## tetragonal (P42/nmc) ZrO2 with Dy on 18.8% of the cation sites and compensating vacancies on 4.69% of the O sites, stress-free, one quasi-random Zr26Dy6O61 cell
r2SCAN+rVV10 results
remark: nearer to cubic than to tetragonal
mean net Bader charge of Dy: 2.21 e
mean net Bader charge of Zr: 2.69 e
mean net Bader charge of O: -1.36 e

## Dy:Hf0.5Zr0.5O2 in the antipolar Pbca phase, 6.25 cation% Dy, with compensating V_O on 1.56% of O sites, relaxed lattice parameters and positions (zero stress), one Hf15Zr15Dy2O63 SQS, no configurational averaging
r2SCAN+rVV10 results
mean net Bader charge of Dy: 2.19 e
mean net Bader charge of Hf: 2.73 e
mean net Bader charge of Zr: 2.69 e
mean net Bader charge of O: -1.36 e

## polar orthorhombic (Pca21) ZrO2 with Dy on 12.5% of the cation sites and compensating vacancies on 3.12% of the O sites, relaxed lattice parameters and positions (zero stress), one Zr28Dy4O62 SQS, no configurational averaging
r2SCAN+rVV10 results
remark: a more distorted form of the stress-free polar phase is lower
mean net Bader charge of Dy: 2.21 e
mean net Bader charge of Zr: 2.68 e
mean net Bader charge of O: -1.35 e